At the PBEsol on HSE06 geometries level, the C_O-Mg_Al associate in α-Al2O3 (charge -1, spin 1, about C1 symmetry, nucleus: Mg with 5 O at 1.93 to 2.17 Å and 1 C at 2.20 Å, part of the defect, 2.2 Å from the atom with the most spin) (remark: the isotropic part lacks core polarization) shows an isotropic part of the ²⁵Mg hyperfine tensor of -6.63 MHz and an anisotropic ²⁵Mg hyperfine coupling constant b (A∥ = a + 2b) of -1.23 MHz.